Calculated properties

BaTiGe2O7 (#5) / r2SCAN meta-GGA / avg. Bader charge (Ba): 1.62 e / avg. Bader charge (Ti): 2.40 e / avg. Bader charge (Ge): 2.47 e / avg. Bader charge (O): -1.28 e
C21H15NO8 (#1) / r²SCAN+rVV10 / avg. Bader charge (C): 0.37 e / avg. Bader charge (H): 0.24 e / avg. Bader charge (O): -1.25 e / avg. Bader charge (N): -1.38 e